1. NiCo<sub>3</sub>S<sub>4</sub> (R-3m, no. 166): r2SCAN+rVV10 heat of formation -0.39 eV atom⁻¹
2. ScW<sub>2</sub>Ge (P-1, no. 2): r²SCAN heat of formation -0.37 eV atom⁻¹
3. K<sub>2</sub>SnSi<sub>3</sub>O<sub>9</sub> (R3, no. 146): r²SCAN heat of formation -2.69 eV atom⁻¹
4. TiTa<sub>5</sub>Mn<sub>6</sub>C<sub>2</sub> (I4<sub>1</sub>md, no. 109): r²SCAN heat of formation -0.33 eV atom⁻¹
5. LaTa<sub>2</sub>NbN<sub>6</sub> (C2/m, no. 12): r²SCAN heat of formation -1.28 eV atom⁻¹
6. MnInSi (P-1, no. 2): r²SCAN heat of formation -0.15 eV atom⁻¹
7. Li<sub>2</sub>Si<sub>2</sub>O<sub>5</sub>·10H<sub>2</sub>O (C2, no. 5): r²SCAN heat of formation -1.43 eV atom⁻¹
8. Gd4O5 (C2/m): r²SCAN heat of formation -3.39 eV atom⁻¹
9. T-YNbO<sub>4</sub>: r²SCAN heat of formation -3.46 eV atom⁻¹
10. NiPd<sub>2</sub>Cu (P4/mmm, no. 123): r²SCAN heat of formation -0.04 eV atom⁻¹
11. SrY<sub>3</sub>HfN<sub>5</sub> (P4/nmm, no. 129): r²SCAN heat of formation -1.66 eV atom⁻¹
12. Ba6SrBr14 (R-3): r²SCAN heat of formation -2.52 eV atom⁻¹
13. NiSe4 (P21): r2SCAN+rVV10 heat of formation -0.17 eV atom⁻¹
14. PtAu<sub>2</sub>MoO<sub>6</sub> (P2<sub>1</sub>/m, no. 11): r²SCAN heat of formation -0.95 eV atom⁻¹
15. Be<sub>2</sub>AlPN<sub>4</sub> (Pnma, no. 62): r²SCAN heat of formation -1.25 eV atom⁻¹
16. Cr4Sb2P3 (P-1): r2SCAN+rVV10 heat of formation -0.36 eV atom⁻¹
17. Cu3RuO4 (P-1): r²SCAN heat of formation -0.76 eV atom⁻¹
18. Mg11Mn8Fe2Ge8VO40 (R-3m): r2SCAN+U heat of formation -2.35 eV atom⁻¹
19. MnCuAl (Imma, no. 74): r²SCAN heat of formation -0.22 eV atom⁻¹
20. MgFe<sub>2</sub>Ir<sub>4</sub>Al (P4mm, no. 99): r²SCAN heat of formation -0.47 eV atom⁻¹
21. GaReI<sub>6</sub> (P-1, no. 2): r2SCAN+rVV10 heat of formation -0.28 eV atom⁻¹
22. V<sub>5</sub>Si<sub>3</sub> (C2/m, no. 12), NSP calculation: r²SCAN heat of formation -0.57 eV atom⁻¹ [experiment: V5Si3 (I4/mcm): formation enthalpy -403.2 kJ/mol (298 K)]
23. Ni<sub>2</sub>WO<sub>6</sub> (P-3, no. 147): r2SCAN+U heat of formation -1.50 eV atom⁻¹
24. calcite-type YbBO<sub>3</sub>: r²SCAN heat of formation -3.12 eV atom⁻¹